DFT results

Crystal; Symmetry; System; Method; Result
YTe3; Cmcm; -; PBEsol; "logarithmic mean energy of the phonons that couple 11.7 meV; product of λ and the phonons' mean square energy 60 meV²"
AlB2; P6/mmm; spin-orbit: if heavy; r2SCAN; "logarithmic mean energy of the phonons that couple 47.2 meV; London penetration depth without defects in r2SCAN, with any correction for spin-orbit coupling 26 nm; coherence length without defects in r2SCAN, with any correction for spin-orbit coupling 520 nm; spread of the superconducting gap over the Fermi surface in r2SCAN, with any correction for spin-orbit coupling 99 %; product of λ and the phonons' mean square energy in r2SCAN, with any correction for spin-orbit coupling 1621 meV²"
Ti5ON4; I4/m; -; PBEsol; "logarithmic mean energy of the phonons that couple 32.6 meV; London penetration depth without defects 43 nm; coherence length without defects 65 nm; spread of the superconducting gap over the Fermi surface 64 %; product of λ and the phonons' mean square energy 1001 meV²"
Nb6NiAl; Pm-3; -; PBEsol; "logarithmic mean energy of the phonons that couple 10.2 meV; London penetration depth without defects 110 nm; coherence length without defects 2 nm; spread of the superconducting gap over the Fermi surface 40 %; product of λ and the phonons' mean square energy 530 meV²"
CuBe; P213; -; PBEsol; "logarithmic mean energy of the phonons that couple 22.4 meV; London penetration depth without defects 37 nm; coherence length without defects 131 nm; spread of the superconducting gap over the Fermi surface 63 %; product of λ and the phonons' mean square energy 775 meV²"
ScTiN2; R-3m; spin-orbit: if heavy; r2SCAN; "logarithmic mean energy of the phonons that couple 42.0 meV; London penetration depth without defects in r2SCAN, with any correction for spin-orbit coupling 41 nm; coherence length without defects in r2SCAN, with any correction for spin-orbit coupling 339 nm; spread of the superconducting gap over the Fermi surface in r2SCAN, with any correction for spin-orbit coupling 50 %; product of λ and the phonons' mean square energy in r2SCAN, with any correction for spin-orbit coupling 1088 meV²"
Sc2ZrMo2C5; R3m; -; PBEsol; "logarithmic mean energy of the phonons that couple 15.0 meV; London penetration depth without defects 81 nm; coherence length without defects 10 nm; spread of the superconducting gap over the Fermi surface 61 %; product of λ and the phonons' mean square energy 1526 meV²"
PdBi2; I4/mmm; -; PBEsol; "logarithmic mean energy of the phonons that couple 6.0 meV; London penetration depth without defects 41 nm; coherence length without defects 242 nm; spread of the superconducting gap over the Fermi surface 42 %; product of λ and the phonons' mean square energy 48 meV²"
TlBi2; P6/mmm; -; PBEsol; "logarithmic mean energy of the phonons that couple 5.1 meV; London penetration depth without defects 37 nm; coherence length without defects 155 nm; spread of the superconducting gap over the Fermi surface 42 %; product of λ and the phonons' mean square energy 43 meV²"
CuTi2BSe2; P3m1; spin-orbit: if heavy; r2SCAN; "logarithmic mean energy of the phonons that couple 24.7 meV; product of λ and the phonons' mean square energy in r2SCAN, with any correction for spin-orbit coupling 407 meV²"